DFT-PBEsol gives rock salt-type AlN:Zn,Hf (12.5% Zn, 12.5% Hf, relative to all cations) (stress-free, one quasi-random Al36Zn6Hf6N48 cell) (remark: the same calculation in r2SCAN+rVV10 missed its lab check) an energy relative to the wurtzite phase of 178.8 meV per formula unit.

DFT (r2SCAN) gives layered hexagonal (held flat) Al0.75Sc0.25N with P on 8.33% of the anion sites (stress-free, one quasi-random Al36Sc12P4N44 cell) (remark: not checked against measurements) an energy relative to the wurtzite phase of 224.6 meV per formula unit.